Computed values

## RbMnF3 (rubidium manganese fluoride) (#194)
r2SCAN+U results
density: 4.12 g/cm³
experiment: RbMnF3 (Pm-3m): density 4.356 g/cm³ (single crystal)

## Li2Hg3S4 (#12)
r2SCAN+rVV10 results
volume: 20.7 Å³/atom

## KMn2O4 (#4)
r2SCAN+U results
largest atomic moment: 3.89 μB
magnetisation: 0.00 T
lead of parallel spins over the best other order: -2 meV per magnetic atom

## Pb2EuSbO6 (#148)
PBEsol results
energy to lift an f electron into the empty bands, in the Hubbard-I limit: 7.8 eV

## AuUSe (I4/mmm)
PBE results
magnetic moment: 1.01 μB/atom

## SiSBr2 (P21/c)
r2SCAN+D4 results
formation energy: -0.84 eV/atom

## Cs2LuAuBr6 (#225)
r2SCAN+rVV10 results
magnetic moment: 0.00 μB/atom

## Li5PO (#12)
HSE06 results
theoretical band gap: 2.27 eV

## MgCdS2 (I-42d)
PBEsol results
magnetic moment: 0.00 μB/atom

## CsLa2I5 (I4/mcm), compare: mixture
PBEsol against the same mixture results
energy in PBEsol above the mixture of its competing phases: 13 meV per atom

## CsMnFeAs2 (#131)
r²SCAN results
density: 5.11 g/cm³
cohesive energy: 3.40 eV/atom

## CrOCl (chromium(III) oxychloride) (#59)
r2SCAN+U+rVV10 results
remark: the magnetic order is undecided
largest atomic moment: 2.46 μB
magnetisation: 0.74 T
lead of parallel spins over the best other order: 0.1 meV per magnetic atom